Simulation summary

Task: estimate the r2SCAN result for MoFe2B4 [Immm, #71] (biaxial ε_∥ = +2.25%, (100) plane).
Answer: density of states within about 0.2 eV of the Fermi level 0.513 states/eV per atom, spin polarisation near the Fermi level -20.27 % and largest spin moment on one atom 1.580 μB

Task: estimate the r2SCAN result for ZrTaSi2 [P4/mmm, #123].
Answer: density of states within about 0.2 eV of the Fermi level 0.485 states/eV per atom, mean Fermi velocity 5.027 10⁵ m/s, shear modulus (Hill average) 63.95 GPa, Young's modulus (Hill average) 166.4 GPa, elastic constant C11 218.9 GPa and elastic constant C12 150.9 GPa

Q: What does PBE give for KGdIr2S6 [P4/mmm, #123] (at a pressure of 2 GPa)?
A: The density of states within about 0.2 eV of the Fermi level is 0.751 states/eV per atom and the spin polarisation near the Fermi level is 3.43 %.

Task: estimate the PBEsol result for PtZn3SiS2 [R-3m].
Answer: density of states within about 0.2 eV of the Fermi level 0.486 states/eV per atom

Task: estimate the WC result for HfTiB4 [P6/mmm, #191] (+1.2% uniaxial strain parallel to [0001]).
Answer: density of states within about 0.2 eV of the Fermi level 0.121 states/eV per atom, energy relative to the unstrained cell 1.629 meV/atom and uniaxial stress, positive in tension 4.984 GPa

Q: What does PBEsol give for NaLiHg [P-6m2]?
A: The density of states within about 0.2 eV of the Fermi level is 0.511 states/eV per atom and the mean Fermi velocity is 6.931 10⁵ m/s.

Task: estimate the PBE+D3(BJ) result for 1T-RhTe2 [P-3m1, #164].
Answer: density of states within about 0.2 eV of the Fermi level 0.535 states/eV per atom

Q: What does r2SCAN give for Fe2As [P4/nmm, #129]?
A: The density of states within about 0.2 eV of the Fermi level is 0.728 states/eV per atom, the spin polarisation near the Fermi level is -32.79 % and the largest spin moment on one atom is 2.773 μB.
When it is measured, the ordered moment is 1.28 μB (Cu2Sb type, for Fe, site M(I)).

Task: estimate the PBE result for CoNiGeSi [P21, #4] (biaxial ε_∥ = -0.5%, (010) plane).
Answer: density of states within about 0.2 eV of the Fermi level 0.471 states/eV per atom, energy relative to the unstrained cell 0.476 meV/atom and mean in-plane stress, positive in tension -1.252 GPa

Q: What does r2SCAN+rVV10 give for B2NAs [C2/m, #12] (constrained to the B2NP lattice) (remark: doubtful: the cells may differ in a second way, such as a distortion that only some of them made, so their differences needn't come from the stated change)?
A: The density of states within about 0.2 eV of the Fermi level is 0.263 states/eV per atom.

Q: What does PBE give for Hf5C2N3 [R-3m, #166] (biaxial ε_∥ = -1.2%, (0001) plane)?
A: The density of states within about 0.2 eV of the Fermi level is 0.228 states/eV per atom, the energy relative to the unstrained cell is 6.129 meV/atom and the mean in-plane stress, positive in tension is -6.767 GPa.

Task: estimate the PW91 result for PtRuGeSi [Pm, #6] (constrained to the PtNiGeSi lattice).
Answer: density of states within about 0.2 eV of the Fermi level 0.569 states/eV per atom

Q: What does LDA give for Ag2CoAl [Fm-3m, #225] (remark: doubtful)?
A: The density of states within about 0.2 eV of the Fermi level is 0.832 states/eV per atom, the mean Fermi velocity is 3.773 10⁵ m/s and the spin polarisation near the Fermi level is -36.88 %.

Q: What does MS2 give for TaMo3As4 [P-6m2, #187] (-1% uniaxial strain parallel to [0001])?
A: The density of states within about 0.2 eV of the Fermi level is 0.382 states/eV per atom.

Task: estimate the r2SCAN result for Pb2BeSn2Te5 [P4mm, #99] (remark: doubtful).
Answer: density of states within about 0.2 eV of the Fermi level 0.260 states/eV per atom

Task: estimate the PBE result for W4Ta [R-3m].
Answer: density of states within about 0.2 eV of the Fermi level 0.396 states/eV per atom